Calculated properties

compound; case; method; remark; result
gas-phase oxidative addition Pt(CH3)2(cod) + Si2H6 → Pt(SiH3)2(CH3)2(cod); cod: 1,5-cyclooctadiene; PW6B95-D3(BJ)//ωB97X-D3(BJ); the same calculation in ωB97M-V missed its lab check on transition metals' reaction enthalpies; enthalpy change of the reaction at 298 K -36.5 kJ/mol
amorphous In-Ga-Zn oxide (In:Ga:Zn = 4:1:1); "In atom (neighbours O at 2.05, 2.11, 2.14, 2.23 and 2.26 Å; nearest metal In at 3.14 Å; 2.35 Å from the defect) at an O vacancy (charge +1; the missing O was bonded to 4 In; nearest metals In at 2.2 Å, In at 2.2 Å, In at 2.3 Å, In at 2.7 Å and In at 3.8 Å)"; LAK on r2SCAN geometries; "not checked against measurements; a learned potential made the glass; it may ionize in a larger cell; the isotropic part lacks core polarization; this form is never the stable one in HSE06"; "isotropic hyperfine constant A_iso of ¹¹⁵In 297 MHz; ¹¹⁵In HFCC (smallest-magnitude principal component) 284 MHz; intermediate-magnitude principal value of the ¹¹⁵In hyperfine tensor 285 MHz; largest-magnitude eigenvalue of the In-115 hyperfine matrix 322 MHz"